First-principles data

vacuum-separated HfO2 (111) slab containing 5 cation planes and constructed from the non-centrosymmetric orthorhombic structure (space group Pca2_1), c as the polar axis, uptake of 4 H2O per surface in a 45 Å² cell by r2SCAN+rVV10 (remark: not checked against measurements) → ⟨dM–O⟩ for μ_3-O at the negative polar surface 2.10 Å, average Bader charge of 3-fold cation-coordinated oxygen at the negatively polarized surface -1.31 e, ⟨dM–O⟩ for μ_4-O at the negative polar surface 2.18 Å, average Bader charge of 4-fold cation-coordinated oxygen at the negatively polarized surface -1.34 e, d_avg(OH–cation) for 1-coordinate OH at the negative polar surface 2.06 Å, average Bader charge of OH coordinated to 1 cation on the negatively polarized surface -0.66 e
vacuum-separated Hf0.5Zr0.5O2 (011) slab containing 8 cation planes and constructed from the non-centrosymmetric orthorhombic structure (space group Pca2_1), polar axis c, Hf and Zr in alternate planes, at -3% biaxial strain, bare, faces named by its polarization as cut by r2SCAN+rVV10 (remark: not checked against measurements; the film left that phase as it relaxed, and what it became depends on the search) → ⟨dM–O⟩ for μ_3-O at the negative polar surface 2.12 Å, average Bader charge of 3-fold cation-coordinated oxygen at the negatively polarized surface -1.31 e
a free-standing (111) film of 8 cation layers cut from polar orthorhombic (Pca21) ZrO2, polar axis c, with 4 × (O replaced by 2 F) on each face per 46 Å² cell by r2SCAN+rVV10 (remark: not checked against measurements) → average bond length d_avg of O coordinated to 3 metal atoms at the surface with positive polarization charge 2.09 Å, average q_Bader of O bound to 3 cations (P+ face) -1.28 e, average bond length d_avg of O coordinated to 4 metal atoms at the surface with positive polarization charge 2.23 Å, average q_Bader of O bound to 4 cations (P+ face) -1.34 e